Calculated properties

Q: What does scalar-relativistic MP2 give for an isolated pair of neutral Al and Sb atoms (lowest electronic state found, spin-unrestricted) (remark: unlike r2SCAN's)?
A: The net number of unpaired spins (2.2 Å apart) is 0.00.

Q: What does rev-vdW-DF2//r²SCAN+rVV10 give for trimethylgallium adsorbed on a-Al2O3 slab with 7.2 surface OH per nm² (1.11 nm² cell) (remark: not checked against measurements; includes a surface proton's move; one patch of a glass that a learned potential made; the slab has a lower form)?
A: The molecular adsorption energy (negative if bound) is -1.08 eV.

Task: estimate the rev-vdW-DF2 on r²SCAN+rVV10 geometries result for N2/porous h-BN (one molecule, free-standing monolayer, one six-atom ring removed, one H on each of the 6 pore-edge atoms) (remark: r2SCAN+rVV10 missed its lab check on the few such cases measured; partly strain, at r2SCAN+rVV10's lattice constant).
Answer: energy relative to the free gas (at the transition state for passing through) 1.41 eV and barrier to pass through the sheet from its physisorption well 1.51 eV

Task: estimate the DFT (r2SCAN) result for Fe on Ga's site at the Ga core of the 90° Shockley partial in gallium arsenide (F-43m) (Burgers vector 1/6⟨112⟩, line along ⟨110⟩, glide plane (111), core structure: glide set, with the double-period reconstruction, one defect per 16.0 Å of line) (remark: this method missed its lab check in Si).
Answer: binding energy to the dislocation (positive if they attract, charge 0) 0.17 eV

Task: estimate the DFT-PBEsol result for HfO2 in the tetragonal P42/nmc structure with Y replacing 6.25% of the cations, charge-balanced by vacancies on 1.56% of the O sites (clamped to the polar phase's (111) plane at 0% biaxial strain, in its own lowest orientation, one quasi-random Hf30Y2O63 cell) (remark: not checked against measurements; the tetragonal cell is distorted, and is tetragonal only on average).
Answer: mean optical permittivity 5.08

Task: estimate the hybrid DFT (HSE06) result for a silicon self-interstitial (Si_i) in α-quartz silica (charge +1, spin 1/2, about C1 symmetry, nucleus: Si with 2 O at 1.61 to 1.85 Å and 1 Si at 2.30 Å, part of the defect and with the most spin) (remark: the state is in doubt; the isotropic part lacks core polarization).
Answer: isotropic ²⁹Si hyperfine coupling a -669 MHz and axial ²⁹Si hyperfine coupling b (A∥ = a + 2b) -74.5 MHz

Task: estimate the DFT (LDA) result for monoclinic (P21/c) Hf0.5Zr0.5O2 with In on 12.5% of the cation sites and compensating vacancies on 3.12% of the O sites (stress-free, one quasi-random Hf14Zr14In4O62 cell) (remark: not checked against measurements).
Answer: energy relative to the polar Pca21 phase -31.9 meV per formula unit

Q: What does DFT (LDA) give for Si-doped rutile TiO2 (1 Si replacing Ti in 8 formula units) ((110) film clamped to the lattice of RuO2, space group P1, the ideal rutile cell's axes a ≤ b, single domain at 0 K and fixed strain) (remark: the same calculation in r2SCAN+rVV10 missed its lab check; for one orientation of the dopants; seems to include a switch that may be irreversible; the cell is polar, so this may be a frozen ferroelectric's response; undoped rutile TiO2 comes out much too soft)?
A: The permittivity between fields of ±1 MV/cm (normal to the film) is 117, the polarization induced by 1 MV/cm (normal to the film, in the stiffer sense) is 7.11 μC/cm² and the energy density stored at 1 MV/cm (normal to the film, in the stiffer sense) is 3.32 J/cm³.

Q: What does ωB97M-V//PBE0-D3(BJ) give for the gas-phase reaction Al(hfac)(CH3)2 → Al(hfac)(CH2) + CH4 (hfac: hexafluoroacetylacetonate) (remark: not checked against measurements; spin-contaminated; a ground state's spin is unsure)?
A: The reaction enthalpy at 298 K is 239.7 kJ/mol.

Q: What does rev-vdW-DF2 give for Ti(cyclo[CCHCHCHCH]) adsorbed on Si-terminated C54-TiSi2(111) precovered with 2.2 Ti(Cp) per nm² (1.82 nm² cell) (remark: this method missed its lab check on clean surfaces)?
A: The formation energy (against Ti(s), CH4(g) and H2(g)) is 4.71 eV.

Q: What does r²SCAN-D4//ωB97X-D3(BJ) give for the gas-phase dissociative ionization e⁻ + Co(EtCp)H → Co(EtCp)⁺ + H + 2 e⁻ (remark: not checked against measurements)?
A: The thermochemical threshold energy at 0 K is 9.51 eV.

Task: estimate the r²SCAN+rVV10 result for one adsorbed Au atom on the bare (100) surface of ZrN (unreacted with the surface) (remark: this method missed its lab check).
Answer: binding energy against the free atom (positive if bound) 3.52 eV

Q: What does HSE06 on r²SCAN+rVV10 geometries give for a slab model of the monoclinic ZrO2 (101) surface (P21/c, free-standing, 8 cation layers) (bare) (remark: not checked against measurements; the k-mesh can miss a band edge)?
A: The electron affinity (from the bulk band edge, mean of both faces) is 1.63 eV.

Task: estimate the r²SCAN+rVV10 result for an isolated slab with 12 metal-atom layers built from bulk ferroelectric Pca21 HfO2 in the (101) orientation (polar axis c, 1×2 cell, with 1 × (O²⁻ added on the positive face and O²⁻ taken off on the negative face) per 73 Å² cell) (remark: not checked against measurements).
Answer: mean bond length in cation layer 7 (counted from the polarization's positive face) 2.131 Å, mean bond length in cation layer 8 (counted from the polarization's positive face) 2.130 Å, mean bond length in cation layer 9 (counted from the polarization's positive face) 2.131 Å, mean bond length in cation layer 10 (counted from the polarization's positive face) 2.130 Å, mean bond length in cation layer 11 (counted from the polarization's positive face) 2.115 Å and mean bond length in cation layer 12 (counted from the polarization's positive face) 2.061 Å

Task: estimate the scalar-relativistic ωB97M-V result for an isolated neutral H–Pb atom pair (lowest electronic state found, head-on collision, by centre-of-mass energy) (remark: not checked against measurements; lacks spin-orbit coupling, which matters here).
Answer: distance of closest approach (at 1 eV) 1.278 Å, distance of closest approach (at 3 eV) 1.191 Å, distance of closest approach (at 10 eV) 1.018 Å, distance of closest approach (at 30 eV) 0.805 Å and distance of closest approach (at 100 eV) 0.567 Å

Q: What does DFT (LDA) give for w-Al0.67Sc0.33N:B with B at 16.7% of cation sites (stress-free, one quasi-random Al24Sc16B8N48 cell) (remark: the same calculation in r2SCAN+rVV10 missed its lab check)?
A: The electromechanical coupling kt² is 21.9 %.

Q: What does PBEsol on HSE06 geometries give for a nitrogen dopant on an oxygen site (NO) in rutile germania (charge +2, spin 1/2, about C1 symmetry, nucleus: O with 1 N at 1.41 Å and 3 Ge at 1.98 to 2.18 Å, 1.41 Å from the atom with the most spin) (remark: this charge is never the stable one)?
A: The isotropic ¹⁷O hyperfine coupling a is -5.35 MHz, the axial ¹⁷O hyperfine coupling b (A∥ = a + 2b) is -13.2 MHz, the quadrupole coupling eQVzz/h of ¹⁷O is -12.1 MHz and the net spin on the atom (in its Voronoi cell) is 0.067 electrons.

Task: estimate the transition-state theory on HSE06-D3(BJ)//r²SCAN+rVV10 result for MoCl5 adsorbed on a full inhibitor layer of trimethoxy(propyl)silane (bound by Si(nPr)(OMe)3 + H* → SiC5H13O2* + CH4O; 2.0 per nm²), less one molecule per cell, on a-TiO2 slab with 4.1 surface OH per nm² (1.46 nm² cell, gas at 10 Pa) (remark: not checked against measurements; one patch of a glass that a learned potential made; with estimated vibrations).
Answer: log10 of the equilibrium fractional coverage by the intact molecule, ignoring reactions (400 °C) -1.8

Q: What does ωB97M(2)//PBE0-D3(BJ) give for the gas-phase reaction BH2(NHtBu) → BH + tBuNH2 (remark: not checked against measurements)?
A: The reaction enthalpy at 298 K is 504.5 kJ/mol.

Task: estimate the RPBE on rescaled PBEsol geometries result for a free-standing 0.93 nm diameter [10-10] nanowire of Co (P63/mmc) (28 atoms per repeat).
Answer: largest atomic magnetic moment 1.90 μB, lowest atomic magnetic moment (negative if opposed to the largest) 1.67 μB and net sum of the atomic magnetic moments (per 28-atom cell) 49.32 μB

Task: estimate the HSE06 on r²SCAN+rVV10 geometries result for wurtzite GaN co-doped with Ca (8.33% of cation sites) and Ti (8.33% of cation sites) (stress-free, one quasi-random Ga40Ca4Ti4N48 cell, lowest unconstrained path found for polarization reversal in 48 formula units) (remark: not checked against measurements).
Answer: switching barrier 83.6 meV per formula unit

Task: estimate the PBE0-D3(BJ)/SMD//B3LYP-D4 result for the silicon nitride wet-etch step in which water, aided by H3PO4, cleaves the Si-N bond of the model cluster Si(NH2)3-NHSi(NH2)3 in aqueous solution (3 further explicit waters, etchant at 1 mol/L, associative path) (remark: this method missed its lab check).
Answer: Gibbs energy of the reactant complex relative to the separated reactants (25 °C) -48.2 kJ/mol, Gibbs energy of the first transition state relative to the separated reactants (Si-O forms, 25 °C) -15.2 kJ/mol, Gibbs energy of the first intermediate relative to the separated reactants (adduct, 25 °C) -36.1 kJ/mol, Gibbs energy of the second intermediate relative to the separated reactants (adduct, 25 °C) -45.4 kJ/mol, Gibbs energy of the third transition state relative to the separated reactants (H transfer, 25 °C) -40.4 kJ/mol and Gibbs energy of the third intermediate relative to the separated reactants (adduct, 25 °C) -67.6 kJ/mol

Task: estimate the r²SCAN+rVV10 result for La_Hf at the 180° domain wall on (010) in polar orthorhombic Hf0.5Zr0.5O2 (space group Pca2_1) (with the tetragonal pattern reversed and the polar layers in register, which is locally Pbca, cations ordered in planes that alternate along c, charge -1, defect at (0, 0, 0) of the non-polar parent's cell, one defect per 53 Å² of wall).
Answer: shortest bond of La (at its best place at the wall) 2.24 Å, Bader charge of La (at its best place at the wall) 2.14 e, shortest bond of La (in its preferred domain) 2.23 Å and Bader charge of La (in its preferred domain) 2.14 e

Q: What does HISS give for a peroxide center from intrinsic hole trapping (q = +2) in low-density amorphous InGaZnO4 at 5.53 g/cc (on atoms within a few Å of an O site at the top of the valence band, originally bonded to Ga at 1.95 Å, Zn at 1.97 Å, Zn at 2.04 Å, Zn at 2.08 Å) (remark: a learned potential made the glass; not checked against measurements, and a related check on crystals missed; one site in one model)?
A: The transition level below conduction band (+2/0) is 1.95 eV and the transition level above valence band (+2/0) is 1.32 eV.

Task: estimate the r²SCAN ΔSCF on r²SCAN+rVV10 geometries result for a Si atom (bonded to 2 H and 2 N) of gaseous bis(diethylamino)silane (SiH2(NEt2)2) (isolated molecule).
Answer: core-level Si 2p3/2 binding energy (from the vacuum level, calibrated to one measured line) 106.12 eV, core-level Si 2p3/2 binding-energy shift (relative to Si bonded to 4 H in gaseous SiH4) -0.98 eV, initial-state part of the Si 2p3/2 shift (relative to Si bonded to 4 H in gaseous SiH4) -0.34 eV and final-state (screening) part of the Si 2p3/2 shift (relative to Si bonded to 4 H in gaseous SiH4) -0.64 eV

Q: What does RPBE give for Pd-doped Σ11 (113)[1-10] symmetric tilt grain boundary in fcc Cu (one solute atom per 0.85 nm²) (remark: only its sign in r2SCAN was checked against measurements)?
A: The Rice-Wang change in the work of separation per solute atom (negative if embrittling) (solute left where the cleavage finds it) is 0.07 eV.

Q: What does hybrid DFT (HSE06) give for O interstitial in amorphous In-Zn-O (In:Zn = 1:5) (at a site where it rests at charge 0 as a peroxide ion, with O bonded to In at 2.19 Å, Zn at 2.32 Å, and O bonded to Zn at 1.99 Å, Zn at 2.02 Å, In at 2.34 Å) (remark: a learned potential made the glass; not checked against measurements, and a related check on crystals missed; one site in one model; includes a lasting rearrangement of the glass)?
A: The transition level above valence band (0/-2) is 1.00 eV.

Q: What does DFT (r2SCAN) give for an O atom (bonded to 3 In and 1 Zn; to 2 In and 1 Zn without the defect; 3.61 Å from the defect) at interstitial H (charge -1; as a hydroxyl; nearest metals In at 2.5 Å, Zn at 2.6 Å, In at 2.7 Å, In at 2.9 Å and In at 2.9 Å) in a-InZnO (In:Zn = 2:1) (remark: such values missed their lab check; a learned potential made the glass; it may ionize in a larger cell; metals trap two of the electrons, and in HSE06 such forms are almost never as stable as charge +1; includes a lasting rearrangement of the glass)?
A: The quadrupole coupling C_Q of ¹⁷O is -2.48 MHz and the field-gradient asymmetry η is 0.47.

Q: What does r²SCAN+rVV10 give for single Ca atom on freestanding 1H-MoS2 monolayer with two adjacent S vacancies in the top S layer (where it lands from above, in a periodic sheet of 79 atoms)?
A: The highest filled level relative to the vacuum (on the atom's side) is -4.80 eV and the lowest empty level relative to the vacuum (on the atom's side) is -4.27 eV.

Task: estimate the r²SCAN on r²SCAN+rVV10 geometries result for the reaction Hf-N + H2O → Hf-OH + H-N of one molecule with one Hf-N bond in amorphous Hf2Si2O5N2 (at one 2.12 Å bond picked as typical, with the attacked Hf bonded to 3 O and 2 N, and the leaving N to 1 Si and 2 Hf at angles of 99° and 135° to the bond) (remark: not checked against measurements; a learned potential made the glass; the search is unsure in glasses with a metal).
Answer: energy of the molecule beside the bond before it reacts (relative to the free gas and the empty glass) 0.46 eV

Task: estimate the optB88-vdW//rev-vdW-DF2 result for CoCl2* → CoCl* + Cl* on Co/Si-terminated CoSi2(110) (remark: the same calculation in rev-vdW-DF2 missed its lab check; it probably has a faster way to split).
Answer: activation barrier from the adsorbed reactant 0.36 eV and energy of the transition state relative to the gas-phase reactant -3.04 eV

Task: estimate the LAK on r²SCAN geometries result for an In atom (bonded to 4 O and 1 H; to 5 O without the defect; 2.07 Å from the defect) at an O vacancy holding one H (charge +1; as H on metal; the missing O was bonded to 1 In, 1 Ga and 1 Zn; nearest metals Ga at 1.6 Å, In at 2.1 Å, Zn at 2.4 Å, Zn at 3.2 Å and Zn at 3.3 Å) in amorphous In-Ga-Zn-O (In:Ga:Zn = 1:1:2) (remark: such values missed their lab check, which had only other elements; a learned potential made the glass).
Answer: quadrupole coupling C_Q of ¹¹⁵In 300 MHz